[r2SCAN] fcc Rh(111) under a thin melt-quenched Ta layer, layer of 26 atoms per nm², mean of 2 samples, 100 Å² surface cell (remark: not checked against measurements; a learned potential made the layer; so thin a layer can crystallize, which makes the result depend on the cell; the samples are probably one ordered structure): k∥-conserving fraction of electron reflection = 0.46, electron interband reflection coefficient = 0.49
[r2SCAN] Al-terminated CsCl-type NiAl(100) roughened by a two-layer-high mound of about one monolayer of its own atoms, 131 Å² surface cell (remark: not checked against measurements): k∥-conserving fraction of electron reflection = 0.19, electron interband reflection coefficient = 0.19
[r2SCAN] H* on hcp Ru(11-20), one adsorbate per cell, 80 Å² surface cell (remark: not checked against measurements): k∥-conserving fraction of electron reflection = 0.86, electron interband reflection coefficient = 0.46
[r2SCAN] (100) face of bcc molybdenum carrying 3.8 Cl atoms/nm² annealed from a random as-deposited configuration, mean of 2 samples, 159 Å² surface cell (remark: not checked against measurements; the bare face reconstructs in this cell): k∥-conserving fraction of electron reflection = 0.64, electron interband reflection coefficient = 0.39
[r2SCAN] RuAl(110) surface, CsCl prototype, beneath a thin TaN film quenched from the melt, layer of 44 atoms per nm², mean of 2 samples, 101 Å² surface cell (remark: not checked against measurements; a learned potential made the layer): k∥-conserving fraction of electron reflection = 0.56, electron interband reflection coefficient = 0.35
[r2SCAN] P-3m1 Pt2Al3(01-12) with one adsorbed Cl atom per cell, 151 Å² surface cell (remark: not checked against measurements): k∥-conserving fraction of electron reflection = 0.95, electron interband reflection coefficient = 0.44
[r2SCAN] C54 TiSi2(001) with one adsorbed Cl atom per cell, 157 Å² surface cell, with a the shortest axis and c the longest (remark: not checked against measurements; the bare face reconstructs in this cell): k∥-conserving fraction of electron reflection = 0.59, electron interband reflection coefficient = 0.36
[r2SCAN] fcc Ir(111) roughened by a half-monolayer strip of its own atoms between two straight steps, steps about 14.1 Å apart, 77 Å² surface cell (remark: not checked against measurements): k∥-conserving fraction of electron reflection = 0.28, electron interband reflection coefficient = 0.42
[r2SCAN] D022 Al3Ti(112) under a thin melt-quenched TiN layer, layer of 44 atoms per nm², mean of 2 samples, 110 Å² surface cell (remark: not checked against measurements; a learned potential made the layer; so thin a layer can crystallize, which makes the result depend on the cell): k∥-conserving fraction of electron reflection = 0.43, electron interband reflection coefficient = 0.35
[r2SCAN] bcc W(100) under a thin melt-quenched TaN layer, layer of 44 atoms per nm², mean of 2 samples, 161 Å² surface cell (remark: not checked against measurements; a learned potential made the layer; the bare face reconstructs in this cell): k∥-conserving fraction of electron reflection = 0.43, electron interband reflection coefficient = 0.35
[r2SCAN] Al-terminated θ-CuAl2(001) with a flat, clean surface, 144 Å² surface cell (remark: not checked against measurements): k∥-conserving fraction of electron reflection = 1, electron interband reflection coefficient = 0.12
[r2SCAN] Pnma Rh2Si(010) with 7.5 O atoms per nm², deposited at random and annealed, mean of 2 samples, 80 Å² surface cell (remark: not checked against measurements; a wider cell would probably scatter more): k∥-conserving fraction of electron reflection = 0.69, electron interband reflection coefficient = 0.52
[r2SCAN] CsCl-type RuAl(110) with one N adatom per surface cell, 101 Å² surface cell (remark: not checked against measurements): k∥-conserving fraction of electron reflection = 0.71, electron interband reflection coefficient = 0.35
[r2SCAN] rough fcc Al(111) surface with 0.5 monolayer of self-adatoms randomly distributed over lattice sites, mean of 2 samples, 111 Å² surface cell (remark: not checked against measurements): k∥-conserving fraction of electron reflection = 0.33, electron interband reflection coefficient = 0.11
[r2SCAN] rough fcc Cu(110) surface with 0.75 monolayer of self-adatoms randomly distributed over lattice sites, mean of 2 samples, 108 Å² surface cell (remark: not checked against measurements): k∥-conserving fraction of electron reflection = 0.67, electron interband reflection coefficient = 0.00
[r2SCAN] fcc Rh(111) with a thin melt-quenched TiN overlayer, layer of 44 atoms per nm², mean of 2 samples, 100 Å² surface cell (remark: not checked against measurements; a learned potential made the layer; so thin a layer can crystallize, which makes the result depend on the cell): k∥-conserving fraction of electron reflection = 0.43, electron interband reflection coefficient = 0.46